Computed values

[PBEsol on r²SCAN+rVV10 geometries] freestanding Hf0.5Zr0.5O2 membrane with (101) faces and 5 cation layers, derived from the tetragonal P42/nmc polymorph, Miller indices referred to a 3.6 × 3.6 × 5.2 Å cell, alternating Hf and Zr planes, 1 O adsorbed as peroxide per 45 Å² cell on each surface (remark: not checked against measurements; the bare film is only metastable): energy change from the bare film (per O added as a peroxide, taking up O2, negative if favorable) = -0.192 eV
[r²SCAN+rVV10] polar o-phase (Pca21) HfO2 (011) film with 6 layers of metal ions and vacuum on both sides, polar along c, F⁻ addition (positive face) paired with O-to-F exchange (negative face), 1 of each per cell, in-plane area 37 Å² (remark: not checked against measurements; the bare film is only metastable): energy change from the bare film (per pair of charges put on the faces, taking up HF and giving off H2O, negative if favorable) = -4.453 eV, change in ionisation energy from the bare film (from the bulk band edge, mean of both faces) = 1.04 eV
[r²SCAN+rVV10] unsupported 6-cation-layer ZrO2 (100) slab cleaved from the antipolar Pbca phase, Miller indices referred to a 10.1 × 5.3 × 5.1 Å cell, NH substituted for O, 2 per 27 Å² surface cell on each side (remark: not checked against measurements; the bare film is only metastable): energy change from the bare film (per O replaced by NH, taking up NH3 and giving off H2O, negative if favorable) = 0.923 eV